First-principles data

Y2Co15Ni2 [R-3m] was studied in r²SCAN, where its first-neighbor distance r(Co–Co) equals 2.36 angstrom, its first-neighbor distance r(Ni–Ni) equals 2.38 angstrom and its nearest-neighbour bond length d(Y–Ni) equals 2.88 angstrom.

Within r²SCAN, WMo14Al [P4/mmm] is found to have an average volume per atom of 15.6 Å3/atom.

BiLa4AsSe2 [P2/m] was studied in r2SCAN+rVV10, where its N_4p(E_F) of Se in states/(eV·Se atom) equals 0.052.

Al2ZnLa8 [Immm] was studied in r²SCAN, where its mean atoms-in-molecules (AIM) basin volume for La equals 30.3 Å³, its mean atoms-in-molecules (AIM) basin volume for Zn equals 31.9 Å³ and its mean atoms-in-molecules (AIM) basin volume for Al equals 33.6 Å³.

Within r²SCAN, Ba2Pd6SbAs [R-3m] is found to have an ε_2^inter(0.5 eV) of 46, an ε_2^inter(0.75 eV) of 27, an ε_2^inter(1 eV) of 14, an ε_2^inter(1.25 eV) of 13, an ε_2^inter(1.5 eV) of 14 and an ε_2^inter(2 eV) of 16.

CaY6Se8 [Fm-3m] was studied in r2SCAN+rVV10, where its B_0 equals 74 GPa.

Au2InGaO6 [C2/c] was studied in r²SCAN, where its average QTAIM charge of Au equals 1.22 e, its average QTAIM charge of In equals 1.98 e, its average QTAIM charge of Ga equals 2.00 e and its average QTAIM charge of O equals -1.07 e.

CuPdRhMg [F-43m] was studied in r²SCAN, where its ħω_p (intraband, unscreened) equals 4.90 eV, its lowest plasmon energy equals 15.68 eV, its −ε′/ε″ (633 nm) equals 0.29, its α_s (opaque sample) equals 38 %, its daylight transmittance of a 10 nm film equals 23 % and its average interband ε₂ between 800 and 2500 nm equals 31.

YScS2Br2 [Pmm2] was studied in r2SCAN+rVV10, where its energy above the convex hull equals 26 meV per atom, its atomization energy per atom equals 5.13 eV per atom and its calculated density equals 3.62 g/cm^3.

Within r²SCAN, YRh6Sb4 [P-6m2] is found to have an ε_2^inter(0.5 eV) of 29, an ε_2^inter(0.75 eV) of 30, an ε_2^inter(1 eV) of 21, an ε_2^inter(1.25 eV) of 23, an ε_2^inter(1.5 eV) of 21 and an ε_2^inter(2 eV) of 22.

Within r2SCAN+rVV10, CsAg2SbCl6 [R3] is found to have a nearest-neighbour bond length d(Sb–Cl) of 2.57 angstrom, a nearest-neighbour bond length d(Ag–Cl) of 2.62 angstrom and a nearest-neighbour bond length d(Cs–Cl) of 3.35 angstrom.

YFeGe2O7 [C2/m] was studied in r2SCAN+U, where its rigidity modulus equals 28.8 GPa, its modulus of elasticity equals 79.9 GPa, its Poisson's ratio equals 0.39, its calculated density equals 4.90 g/cm^3, its hydrostatic bulk modulus equals 106 GPa and its Ranganathan–Ostoja-Starzewski anisotropy index equals 16.

Within r2SCAN shifted to the HSE06 gap, K2ZnZr2F12·6H2O [P21/c] is found to have a long-wavelength refractive index of 1.45, an optical permittivity ε_opt of 2.11, an optical constant n at 589 nm of 1.46, a Δn (long-wavelength limit) of 0.019, a birefringence at a wavelength of 589 nm of 0.020 and an Abbe coefficient of 88.

RhSc4 [I4/m] was studied in r²SCAN, where its plasma energy equals 2.41 eV, its rms Fermi velocity ⟨v_F²⟩^(1/2) equals 2.38 ×10⁵ m/s, its interconnect figure of merit ρλ equals 22.9 ×10⁻¹⁶ Ω m², its lowest plasma frequency ω_p equals 1.87 eV, its maximum plasma frequency equals 3.22 eV and its resistivity scaling figure of merit ρλ for the best axis equals 13.5 ×10⁻¹⁶ Ω m².

Within r2SCAN+rVV10, RaIn2Po4 [I422] is found to have an energy above the convex hull of 9 meV per atom, an atomization energy per atom of 3.12 eV per atom, a calculated density of 7.44 g/cm^3 and an E_form (SOC) of -0.649 eV per atom.

In2YSr [P4/mmm] was studied in r²SCAN (remark: metallic, and in good metals electrons carry most of the heat), where its Pugh's ratio B/G equals 1.96, its v_l equals 3.56 km s⁻¹, its transverse wave speed c_T equals 1.96 km s⁻¹, its mean acoustic wave velocity equals 2.18 km s⁻¹, its Θ_D equals 210 K and its theoretical minimum κ_L equals 0.43 W/m-K.